LAK on r2SCAN geometries gives an O atom (bonded to 3 In; 3.63 Å from the defect) at interstitial H (charge -1; as a hydroxyl; nearest metals Ga at 2.3 Å, Ga at 2.8 Å, In at 2.9 Å, Zn at 2.9 Å and In at 3.3 Å) in amorphous In-Ga-Zn-O (In:Ga:Zn = 2:2:1) (remark: such values missed their lab check; a learned potential made the glass; metals trap two of the electrons, and in HSE06 such forms are almost never as stable as charge +1; includes a lasting rearrangement of the glass) a ¹⁷O quadrupolar coupling constant C_Q of 3.54 MHz. r2SCAN gives an O atom (bonded to 3 In and 1 Zn; 3.59 Å from the defect) at interstitial H (charge +1; as a hydroxyl; nearest metals In at 2.5 Å, In at 2.6 Å, Zn at 2.8 Å, In at 3.1 Å and Ga at 3.3 Å) in amorphous In-Ga-Zn-O (In:Ga:Zn = 10:1:1) (remark: such values missed their lab check; a learned potential made the glass) a ¹⁷O quadrupolar coupling constant C_Q of 2.90 MHz and an EFG tensor asymmetry of 0.48. HSE06 on r2SCAN geometries gives an O atom (neighbours Ga at 1.86 Å (which has 4 O), Zn at 2.01 Å (4 O), Zn at 2.01 Å (4 O), Zn at 2.18 Å (4 O); 2.73 Å from the defect) at an O vacancy (charge +2; the missing O was bonded to 4 Zn; nearest metals Zn at 2.1 Å, Zn at 2.4 Å, Zn at 2.5 Å, Zn at 2.9 Å and Ga at 3.0 Å) in amorphous oxide of Ga and Zn in the atomic ratio 1:2 (remark: such values missed their lab check; a learned potential made the glass; includes a lasting rearrangement of the glass; the sign means little, as η is near 1) a ¹⁷O quadrupolar coupling constant C_Q of 2.76 MHz and an EFG tensor asymmetry of 0.97. r2SCAN gives an O atom (bonded to 3 In at 2.06 to 2.13 Å) in amorphous oxide of In and Ga in the atomic ratio 3:1 (defect-free, quenched sample 2) (remark: such values missed their lab check; a learned potential made the glass) a ¹⁷O quadrupolar coupling constant C_Q of 3.22 MHz and an EFG tensor asymmetry of 0.37. LAK on r2SCAN geometries predicts that an O atom (bonded to 1 In and 2 Ga; 3.35 Å from the defect) at interstitial H (charge -1; as a hydroxyl; nearest metals Ga at 2.6 Å, In at 2.7 Å, In at 2.8 Å, In at 2.9 Å and Zn at 2.9 Å) in amorphous In-Ga-Zn-O (In:Ga:Zn = 1:4:1) (remark: such values missed their lab check; a learned potential made the glass; metals trap two of the electrons, and in HSE06 such forms are almost never as stable as charge +1; includes a lasting rearrangement of the glass) has a ¹⁷O quadrupolar coupling constant C_Q of 4.39 MHz. r2SCAN predicts that an O atom (bonded to 3 Ga; 2.80 Å from the defect) at an O vacancy (charge 0; the missing O was bonded to 3 Ga; nearest metals Ga at 1.5 Å, Ga at 1.7 Å, Ga at 2.2 Å, Ga at 3.3 Å and Ga at 3.5 Å) in Ga<sub>2</sub>O<sub>3</sub> (amorphous) (remark: such values missed their lab check; a learned potential made the glass) has a ¹⁷O quadrupolar coupling constant C_Q of 5.70 MHz and an EFG tensor asymmetry of 0.11. HSE06 on r2SCAN geometries gives an O atom (bonded to 1 In and 2 Ga; 3.40 Å from the defect) at an O vacancy (charge +2; the missing O was bonded to 2 Ga and 1 Zn; nearest metals Ga at 2.5 Å, Ga at 2.9 Å, Zn at 3.0 Å, Ga at 3.6 Å and In at 3.8 Å) in amorphous InGaZnO<sub>4</sub> with a low mass density of 4.75 g cm⁻³ (remark: such values missed their lab check; a learned potential made the glass) a ¹⁷O quadrupolar coupling constant C_Q of 4.49 MHz. LAK on r2SCAN geometries gives an O atom (bonded to 2 Ga and 1 Zn; 3.04 Å from the defect) at an O vacancy holding one H (charge -1; as H on metal; the missing O was bonded to 1 Ga and 2 Zn; nearest metals Zn at 1.6 Å, Zn at 1.7 Å, Zn at 2.1 Å, Zn at 2.2 Å and Zn at 3.3 Å) in amorphous In-Ga-Zn oxide (In:Ga:Zn = 1:1:4) (remark: such values missed their lab check; a learned potential made the glass; it may ionize in a larger cell; metals trap two of the electrons, and in HSE06 such forms are almost never as stable as charge +1; includes a lasting rearrangement of the glass) a ¹⁷O quadrupolar coupling constant C_Q of 4.17 MHz. LAK on r2SCAN geometries gives an O atom (bonded to 1 In, 1 Ga and 1 Zn; 3.41 Å from the defect) at interstitial H (charge -1; as a hydroxyl; nearest metals In at 2.7 Å, In at 2.8 Å, In at 2.8 Å, Ga at 2.9 Å and Zn at 3.3 Å) in amorphous In-Ga-Zn-O (In:Ga:Zn = 3:1:2) (remark: such values missed their lab check; a learned potential made the glass; it may ionize in a larger cell; metals trap two of the electrons, and in HSE06 such forms are almost never as stable as charge +1) a ¹⁷O quadrupolar coupling constant C_Q of 5.90 MHz. r2SCAN predicts that an O atom (bonded to 1 Ga and 2 Zn; 3.12 Å from the defect) at interstitial H (charge -1; as a hydroxyl; nearest metals Zn at 2.5 Å, Zn at 2.6 Å, Zn at 2.7 Å, Zn at 3.0 Å and Zn at 3.0 Å) in amorphous oxide of Ga and Zn in the atomic ratio 1:5 (remark: such values missed their lab check; a learned potential made the glass; it may ionize in a larger cell; metals trap two of the electrons, and in HSE06 such forms are almost never as stable as charge +1) has a ¹⁷O quadrupolar coupling constant C_Q of 3.92 MHz and an EFG tensor asymmetry of 0.76. LAK on r2SCAN geometries gives an O atom (bonded to 3 In; 3.21 Å from the defect) at an O vacancy holding one H (charge -1; as H on metal; the missing O was bonded to 3 In; nearest metals In at 1.4 Å, In at 1.9 Å, In at 2.3 Å, In at 3.1 Å and In at 3.8 Å) in In<sub>2</sub>O<sub>3</sub> (amorphous) (remark: such values missed their lab check; a learned potential made the glass; metals trap two of the electrons, and in HSE06 such forms are almost never as stable as charge +1) a ¹⁷O quadrupolar coupling constant C_Q of 4.23 MHz. HSE06 on r2SCAN geometries predicts that an O atom (bonded to 2 In, 1 Ga and 1 Zn; 3.81 Å from the defect) at interstitial H (charge +1; as a hydroxyl; nearest metals Ga at 2.5 Å, In at 2.5 Å, In at 2.6 Å, Ga at 2.7 Å and In at 2.8 Å) in amorphous In-Ga-Zn oxide (In:Ga:Zn = 4:2:3) (remark: such values missed their lab check; a learned potential made the glass) has a ¹⁷O quadrupolar coupling constant C_Q of 2.72 MHz. HSE06 on r2SCAN geometries predicts that an O atom (bonded to 2 In and 2 Ga; 3.70 Å from the defect) at interstitial H (charge -1; as H on metal; nearest metals Ga at 1.8 Å, In at 2.0 Å, In at 2.7 Å, In at 3.1 Å and In at 3.4 Å) in amorphous oxide of In and Ga in the atomic ratio 1:1 (remark: such values missed their lab check; a learned potential made the glass; usually not the lowest form at this charge; includes a lasting rearrangement of the glass) has a ¹⁷O quadrupolar coupling constant C_Q of 2.53 MHz. LAK on r2SCAN geometries gives an O atom (bonded to 3 In and 1 Zn; 3.59 Å from the defect) at an O vacancy holding one H (charge +1; as H on metal; the missing O was bonded to 1 In and 3 Zn; nearest metals Zn at 1.9 Å, Zn at 2.0 Å, In at 2.3 Å, Zn at 2.4 Å and Zn at 3.1 Å) in amorphous oxide of In and Zn in the atomic ratio 1:3 (remark: such values missed their lab check; a learned potential made the glass) a ¹⁷O quadrupolar coupling constant C_Q of -1.09 MHz. r2SCAN predicts that an O atom (bonded to 2 In and 3 Zn; 3.11 Å from the defect) at an O vacancy holding one H (charge +1; as H on metal; the missing O was bonded to 3 In and 1 Zn; nearest metals In at 2.0 Å, In at 2.3 Å, In at 2.5 Å, Zn at 2.6 Å and Zn at 2.6 Å) in amorphous oxide of In and Zn in the atomic ratio 1:1 (remark: such values missed their lab check; a learned potential made the glass) has a ¹⁷O quadrupolar coupling constant C_Q of 0.70 MHz and an EFG tensor asymmetry of 0.65. r2SCAN predicts that an O atom (bonded to 2 In, 1 Ga and 1 Zn; 3.50 Å from the defect) at interstitial H (charge -1; as a hydroxyl; nearest metals In at 2.5 Å, Zn at 2.6 Å, In at 2.7 Å, In at 2.7 Å and In at 3.0 Å) in amorphous In-Ga-Zn-O (In:Ga:Zn = 4:1:1) (remark: such values missed their lab check; a learned potential made the glass; it may ionize in a larger cell; metals trap two of the electrons, and in HSE06 such forms are almost never as stable as charge +1) has a ¹⁷O quadrupolar coupling constant C_Q of -2.13 MHz and an EFG tensor asymmetry of 0.34. r2SCAN gives an O atom (bonded to 3 In; 3.51 Å from the defect) at an O vacancy (charge +2; the missing O was bonded to 4 In; nearest metals In at 2.3 Å, In at 2.5 Å, In at 2.6 Å, In at 2.7 Å and Zn at 3.2 Å) in amorphous In-Zn oxide (In:Zn = 5:1) (remark: such values missed their lab check; a learned potential made the glass) a ¹⁷O quadrupolar coupling constant C_Q of 6.09 MHz and an EFG tensor asymmetry of 0.49. r2SCAN predicts that an O atom (bonded to 1 In and 3 Zn; 2.60 Å from the defect) at interstitial H (charge -1; as H on metal; nearest metals Zn at 1.7 Å, Zn at 1.8 Å, In at 2.1 Å, Zn at 3.1 Å and Zn at 3.7 Å) in amorphous oxide of In and Zn in the atomic ratio 1:2 (remark: such values missed their lab check; a learned potential made the glass; usually not the lowest form at this charge) has a ¹⁷O quadrupolar coupling constant C_Q of -2.79 MHz and an EFG tensor asymmetry of 0.84. HSE06 on r2SCAN geometries predicts that an O atom (bonded to 3 In and 1 Ga; 2.96 Å from the defect) at an O vacancy holding two H (charge +2; as one H on metal and a hydroxyl; the missing O was bonded to 3 In and 1 Zn; nearest metals Zn at 1.8 Å, In at 2.1 Å, In at 2.4 Å, In at 2.4 Å and Ga at 3.8 Å) in amorphous In-Ga-Zn-O (In:Ga:Zn = 2:1:1) (remark: such values missed their lab check; a learned potential made the glass) has a ¹⁷O quadrupolar coupling constant C_Q of -2.45 MHz. HSE06 on r2SCAN geometries predicts that an O atom (bonded to 2 In and 1 Zn; 3.00 Å from the defect) at an O vacancy (charge +2; the missing O was bonded to 1 In, 1 Ga and 1 Zn; nearest metals Zn at 2.3 Å, Ga at 2.7 Å, In at 3.0 Å, In at 3.1 Å and Ga at 3.4 Å) in amorphous In-Ga-Zn oxide (In:Ga:Zn = 2:1:2) (remark: such values missed their lab check; a learned potential made the glass) has a ¹⁷O quadrupolar coupling constant C_Q of 5.91 MHz. r2SCAN gives an O atom (bonded to 1 In and 2 Zn; 1.63 Å from the defect) at interstitial H (charge -1; as a hydroxyl; nearest metals Zn at 2.4 Å, Zn at 2.5 Å, In at 2.6 Å, Zn at 2.7 Å and In at 2.9 Å) in amorphous oxide of In and Zn in the atomic ratio 1:5 (remark: such values missed their lab check; a learned potential made the glass; it may ionize in a larger cell; metals trap two of the electrons, and in HSE06 such forms are almost never as stable as charge +1) a ¹⁷O quadrupolar coupling constant C_Q of 3.94 MHz and an EFG tensor asymmetry of 0.52. r2SCAN predicts that an O atom (bonded to 3 In and 1 Zn at 2.08 to 2.19 Å) in amorphous oxide of In and Zn in the atomic ratio 2:1 (defect-free, quenched sample 1) (remark: such values missed their lab check; a learned potential made the glass) has a ¹⁷O quadrupolar coupling constant C_Q of 1.50 MHz and an EFG tensor asymmetry of 0.65. r2SCAN predicts that an O atom (bonded to 2 Ga and 1 Zn; 3.04 Å from the defect) at an O vacancy holding one H (charge -1; as H on metal; the missing O was bonded to 2 Ga and 2 Zn; nearest metals Ga at 1.5 Å, Ga at 1.6 Å, Zn at 1.9 Å, Zn at 2.4 Å and Zn at 2.9 Å) in amorphous oxide of Ga and Zn in the atomic ratio 1:1 (remark: such values missed their lab check; a learned potential made the glass; metals trap two of the electrons, and in HSE06 such forms are almost never as stable as charge +1) has a ¹⁷O quadrupolar coupling constant C_Q of 5.16 MHz and an EFG tensor asymmetry of 0.78. r2SCAN predicts that an O atom (bonded to 1 In, 2 Ga and 1 Zn; to 1 In and 2 Ga without the defect; 2.78 Å from the defect) at an O vacancy (charge 0; the missing O was bonded to 2 In, 1 Ga and 1 Zn; nearest metals Ga at 1.6 Å, In at 1.7 Å, Zn at 2.1 Å, In at 2.5 Å and In at 3.5 Å) in amorphous In-Ga-Zn-O (In:Ga:Zn = 2:3:1) (remark: such values missed their lab check; a learned potential made the glass) has a ¹⁷O quadrupolar coupling constant C_Q of 3.41 MHz and an EFG tensor asymmetry of 0.66.